rev-vdW-DF2//r2SCAN+rVV10 gives the reaction C5H5* + H* → CpH (ligand's removal by adsorbed hydrogen; following CpH → C5H5* + H*) on Mo(110) clean surface (slab model with a 1.12 nm² lateral cell) (remark: not checked against measurements) a reaction energy (to the separated products) of 3.22 eV, a reaction energy (to the adsorbed products, before desorption) of 0.76 eV and a desorption energy of the gaseous product of 2.46 eV.
PBEsol on r2SCAN+rVV10 geometries predicts that a perovskite BaTiO$_{3}$ supercell of 8 formula units with 2 Ti replaced by Ta and 1 Ba removed (most stable configuration found, fully relaxed, monoclinic Cm, pseudocubic a ≤ b ≤ c) (remark: this method missed its lab check) has an optical permittivity along a of 5.87, an optical permittivity along b of 5.87 and an optical permittivity along c of 5.69.
r2SCAN with semicore states gives a Ga atom (bonded to 4 O at 1.82 to 1.88 Å) in InGaZnO$_{4}$ (amorphous, quench rate = 270 K/ps) (quenched structure 8, no defects) (remark: such values missed their lab check; a learned potential made the glass) a quadrupole coupling C_Q of ⁷¹Ga of 15.1 MHz.
rev-vdW-DF2//r2SCAN+rVV10 predicts that HfCl4 adsorbed on a full inhibitor layer of trichloro(propyl)silane (bound by Si(nPr)Cl3 + H* → SiC3H7Cl2* + HCl; 2.6 per nm²) on a-Si$_{3}$N$_{4}$ with 4.3 NH$_{2}$/nm² and 4.3 NH/nm² (1.16 nm² of surface per supercell) (remark: not checked against measurements; one patch of a glass that a learned potential made; the slab has a lower form) has a molecular adsorption energy (negative if bound) of -0.55 eV.